L12 In<sub>3</sub>Sc(111) surface, 7.7 Å film; PW91; density of states within about 0.2 eV of the Fermi level: 0.666 states/eV per atom
hexagonal GeSb<sub>2</sub>Te<sub>4</sub>(10-11) surface, 3.7 Å film; PBE (remark: doubtful); density of states within about 0.2 eV of the Fermi level: 0.516 states/eV per atom
Fe<sub>2</sub>CsSiAs (I4mm); PBEsol; density of states within about 0.2 eV of the Fermi level: 0.843 states/eV per atom; spin polarisation near the Fermi level: -67.17 %; largest spin moment on one atom: 1.338 μB
TiMoN2 (P-3m1), (10-10) surface, 4.9 Å film; PBE; density of states within about 0.2 eV of the Fermi level: 0.525 states/eV per atom
Pd2Ni3 (Immm); PBEsol; density of states within about 0.2 eV of the Fermi level: 1.594 states/eV per atom; spin polarisation near the Fermi level: -78.15 %; largest spin moment on one atom: 0.793 μB
InPt<sub>2</sub>As(100) surface (Pmn2<sub>1</sub>), 5.6 Å film; PBEsol; density of states within about 0.2 eV of the Fermi level: 0.510 states/eV per atom
CoNiSi4 (P4/mmm), (101) surface, 9.3 Å film; PBE; density of states within about 0.2 eV of the Fermi level: 0.232 states/eV per atom
LiBC<sub>5</sub> (Amm2); RPBE; density of states within about 0.2 eV of the Fermi level: 0.022 states/eV per atom
SnGe (Pmma); r2SCAN+SOC; density of states within about 0.2 eV of the Fermi level: 0.059 states/eV per atom
HfTe<sub>2</sub> (P-3m1); PBE+D3(BJ); density of states within about 0.2 eV of the Fermi level: 0.296 states/eV per atom; mean Fermi velocity: 5.087 10⁵ m/s
W<sub>2</sub>V, thin (001)-oriented layer, about 13 Å thick ({110} on the underlying cubic axes); WC; density of states within about 0.2 eV of the Fermi level: 0.695 states/eV per atom
CuAg, thin (001)-oriented layer, about 9 Å thick, with Ir for the outermost Ag; r2SCAN (remark: doubtful: the average over energy may be far from the value at the Fermi level itself, and can even change the other way); density of states within about 0.2 eV of the Fermi level: 0.603 states/eV per atom
rock-salt TiN(110) surface (Fm-3m), 4.5 Å film; PBE; density of states within about 0.2 eV of the Fermi level: 0.543 states/eV per atom
L21 FeCo<sub>2</sub>Si; PBEsol (remark: doubtful); density of states within about 0.2 eV of the Fermi level: 0.873 states/eV per atom; spin polarisation near the Fermi level: -57.21 %
SnTiSe<sub>4</sub> (P2/m); PBE+D3(BJ); density of states within about 0.2 eV of the Fermi level: 0.288 states/eV per atom
CoLaSi(100) surface (P4/nmm), 10.0 Å film; LDA; density of states within about 0.2 eV of the Fermi level: 0.561 states/eV per atom
Zr<sub>2</sub>CN(110) surface (P4/mmm), 4.7 Å film; WC; density of states within about 0.2 eV of the Fermi level: 0.337 states/eV per atom
NiPdCoMn(110) surface (Pmm2), 4.2 Å film; PBE; density of states within about 0.2 eV of the Fermi level: 1.061 states/eV per atom; spin polarisation near the Fermi level: -65.45 %; largest spin moment on one atom: 3.919 μB
AlMo<sub>2</sub>Li<sub>3</sub>O<sub>6</sub>(100) surface (C2/m), 4.5 Å film; LDA; density of states within about 0.2 eV of the Fermi level: 0.713 states/eV per atom
Pt<sub>2</sub>GeSi (Pmn2<sub>1</sub>); LDA; density of states within about 0.2 eV of the Fermi level: 0.250 states/eV per atom
WGeSi, thin (001)-oriented layer, about 12 Å thick ({110} on the underlying tetragonal axes), with Hf for the outermost Ge; PBE; density of states within about 0.2 eV of the Fermi level: 0.913 states/eV per atom
NbYSi<sub>4</sub> (Amm2); RPBE (remark: doubtful); density of states within about 0.2 eV of the Fermi level: 0.188 states/eV per atom
TiHfN<sub>2</sub>(110) surface (P4/mmm), 6.6 Å film; PBEsol; density of states within about 0.2 eV of the Fermi level: 0.412 states/eV per atom
FeCo2Pd2 (C2/m); PBEsol; density of states within about 0.2 eV of the Fermi level: 0.967 states/eV per atom; spin polarisation near the Fermi level: -71.27 %; largest spin moment on one atom: 2.833 μB
AlMn<sub>2</sub>As(100) surface (P2<sub>1</sub>), 4.7 Å film; r2SCAN; density of states within about 0.2 eV of the Fermi level: 0.568 states/eV per atom; spin polarisation near the Fermi level: -29.04 %; largest spin moment on one atom: 3.492 μB
B2 AlNi(110) surface (Pm-3m), 16.2 Å film; WC; density of states within about 0.2 eV of the Fermi level: 0.450 states/eV per atom
IrRu<sub>2</sub>(0001) surface (P-3m1), 6.6 Å film; PBEsol; density of states within about 0.2 eV of the Fermi level: 0.997 states/eV per atom
B2 AlFe(110) surface, 6.1 Å film; PBEsol; density of states within about 0.2 eV of the Fermi level: 1.281 states/eV per atom; spin polarisation near the Fermi level: -70.23 %; largest spin moment on one atom: 2.008 μB
L21 AlNi<sub>2</sub>Nb(110) surface, 4.2 Å film; r2SCAN; density of states within about 0.2 eV of the Fermi level: 0.624 states/eV per atom
SnAgLi<sub>2</sub>(110) surface (F-43m), 9.3 Å film; r2SCAN+rVV10; density of states within about 0.2 eV of the Fermi level: 0.388 states/eV per atom
ZrNbCN(110) surface (P4/mmm), 4.5 Å film; PBE; density of states within about 0.2 eV of the Fermi level: 0.430 states/eV per atom
L12 PtCu<sub>3</sub>(111) surface, 4.3 Å film; PBE (remark: doubtful); density of states within about 0.2 eV of the Fermi level: 0.461 states/eV per atom